A (110)-oriented surface of Co4NiAl5 intermetallic (P4/mmm) (8.0 Å thick) was studied in SG4 (remark: doubtful: it includes the strain energy of another functional's geometry), where its specific surface energy equals 2.4 J/m2.

Within SevenNet-0 (machine-learned potential), Sc substituting for Ag in chalcopyrite AgAlS2 (I-42d) (1 in 8) is found to have a substitutional energy of -2.3 eV.

Within PBEsol, ScPt3Al2 (P63/mmc) is found to have an elastic stiffness c33 of 249.5 GPa, an elastic stiffness c44 of 68.74 GPa, a Hill-averaged Poisson ratio of 0.305, an isotropic aggregate VP of 4.785 km/s, a polycrystalline shear wave velocity of 2.535 km/s and an elastic Debye temperature θD of 336.8 K.

Within r²SCAN+D3(BJ), Ag_Ta in tantalum sulfide (TaS2) (R-3m) (1-in-8 replacement) is found to have an a-axis lattice constant of 3.423 Å, a unit-cell edge length c of 35.51 Å, a mean distance between the dopant and its 6 nearest neighbours of 2.555 Å and a volume change per atom of 2.135 %.

The (010) surface of VNiGe (P21/m) (8.1 Å film) was studied in LDA (remark: doubtful: it includes the strain energy of another functional's geometry), where its specific surface energy equals 2.4 J/m2.

A (110)-oriented surface of Zr4PdAu intermetallic (P4/mmm) (9.3 Å thick) was studied in PBEsol, where its density of states N(E) averaged over approximately EF ± 0.2 eV equals 1.234 states/eV per atom.

Within r2SCAN, a (110)-oriented surface of Rh2CuAl intermetallic (Fm-3m) (6.3 Å thick) is found to have a specific surface energy of 2.1 J/m2.

Ir_Ru in barium lanthanum ruthenium oxide (Ba2LaRuO6) (P-1) (1-in-4 replacement) was studied in r2SCAN (remark: not the ground state), where its a-axis lattice constant equals 6.031 Å, its unit-cell parameter b equals 6.036 Å, its unit-cell edge length c equals 6.066 Å, its mean distance between the dopant and its 6 nearest neighbours equals 1.967 Å and its volume change per atom equals 0.156 %.

Within LDA, In substituting for Zn (site 2 of 2) in CdHgZn2Se4 (P1) (1 in 8) is found to have a theoretical energy gap between occupied and unoccupied states of 0.000 eV.

the H2Sr2Te(100) surface (I4/mmm) (8.2 Å thick) was studied in optB88-vdW (remark: doubtful: it includes the strain energy of another functional's geometry), where its specific surface energy equals 1.0 J/m2.

Va_Ga^0 (5-fold site) in ordered YPt2In0.5Ga1.5 (P-4m2) (supercell size: 30 atoms, reference: pure elements) was studied in PBEsol, where its defect formation energy equals 2.1 eV.

Within AM05, the (10-10) surface of Ca2Pd4InSn (P-3m1) (7.9 Å film) (remark: doubtful) is found to have a density of states N(E) averaged over approximately EF ± 0.2 eV of 0.480 states/eV per atom.

Cl substituting for P in HfZrAsP (P-6m2) (1 in 8) was studied in SG4, where its density of states N(E) averaged over approximately EF ± 0.4 eV equals 0.325 states/eV per atom.

A (001)-oriented surface of lanthanum aluminum germanide (La8Al2Ge) (C2/m) (6.7 Å thick) was studied in r²SCAN+SOC, where its density of states N(E) averaged over approximately EF ± 0.2 eV equals 1.086 states/eV per atom.

ordered Cd0.125Hg0.5Zn0.375Te (Cmm2) was studied in optB86b-vdW, where its theoretical energy gap between occupied and unoccupied states equals 0.000 eV.

Within HSE06, Hf8AgAu7In8 intermetallic (P-4m2) (dopants far apart) is found to have a theoretical widest band gap in the vicinity of the Fermi level of 0.465 eV, a theoretical energy gap between occupied and unoccupied states of 0.465 eV and an energy change ΔE on forming the pair from isolated defects of -0.003 eV.

O_S (3-fold site) in vanadium aluminum sulfide (V4AlS8) (F-43m) (doped with 12.5% oxygen) was studied in MS-PBEl, where its density of states N(E) averaged over approximately EF ± 0.4 eV equals 0.213 states/eV per atom, its spin polarisation of the electronic states near the Fermi level equals 3.81 %, its total spin magnetic moment of the cell equals 4.998 μ_B and its largest on-site spin moment equals 1.665 μ_B.

S_O (site 1 of 4) in potassium vanadium oxide (K3V5O14) (P31m) (1-in-28 replacement) was studied in vdW-DF-cx, where its theoretical widest band gap in the vicinity of the Fermi level equals 1.662 eV and its theoretical energy gap between occupied and unoccupied states equals 1.662 eV.

A (110)-oriented slab of PtAg intermetallic (parent-cubic {100} orientation, thickness of about 8 Å, with replacement of the outermost silver by cadmium) was studied in HSE06 (remark: doubtful), where its WF equals 4.6 eV.

H_i^0 in La2Rh3Al intermetallic (R-3m) (supercell size: 24 atoms, reference: pure elements) was studied in MACE-MPA-0 (machine-learned potential), where its defect formation energy equals -0.2 eV.

Within r²SCAN+D3(BJ)+SOC, a (110)-oriented surface of Y3Ru2Au intermetallic (P4/mmm) (4.8 Å thick) is found to have a WF of 2.9 eV.

Within r2SCAN, a (100)-oriented surface of lead tin selenide (Pb3SnSe4) (I4/mmm) (9.1 Å thick) is found to have an electron affinity of 3.6 eV.

A (100)-oriented surface of SrMgAgSn2 intermetallic (I-4m2) (9.2 Å thick) was studied in HSE06 (remark: doubtful: it includes the strain energy of another functional's geometry), where its specific surface energy equals 0.8 J/m2.

Zn_Cu in Ni3CuAl6 intermetallic (P3m1) (1-in-4 replacement) was studied in HSE12s, where its density of states N(E) averaged over approximately EF ± 0.4 eV equals 0.172 states/eV per atom.

Ta4W3 intermetallic (Cm) was studied in PET-OMAD-S (machine-learned potential), where its modulus of rigidity (Hill average) equals 64.60 GPa, its Young's modulus (Voigt–Reuss–Hill average) equals 176.4 GPa, its Hill-averaged Poisson ratio equals 0.365, its isotropic aggregate VP equals 4.104 km/s, its polycrystalline shear wave velocity equals 1.891 km/s and its elastic Debye temperature θD equals 247.9 K.

copper tungsten selenide (Cu2WSe4) (P-42m) was studied in r²SCAN+rVV10, where its V/N equals 24 Å^3/atom.

Within LDA, a (11-20)-oriented surface of lithium sulfide (Li2S) (P63/mmc) (5.8 Å thick) is found to have an E_vac − E_VBM of 5.2 eV.

ordered PuAs0.75P0.25 (Pm-3m) was studied in PBEsol, where its compression modulus equals 84 GPa.

HfZr2Zn3 intermetallic (P4/mmm) was studied in r²SCAN-L (remark: doubtful: it includes the strain energy of another functional's geometry), where its formation enthalpy equals -0.3 eV/atom.

the ordered In0.2Ga0.2Al0.6P(100) surface (Imm2) (5.9 Å thick) was studied in HSE06, where its specific surface energy equals 1.0 J/m2.

Within SCAN+rVV10, Nb substituting for Ag in AgAlO2 (P63/mmc) (1 in 8) is found to have a total spin magnetic moment of the cell of 2.001 μ_B and a largest on-site spin moment of 1.110 μ_B.

sodium lithium neptunium oxide (Na2Li2NpO5) (Cm) was studied in PBEsol+U (remark: doubtful), where its electron band mass equals 7.85 m_e.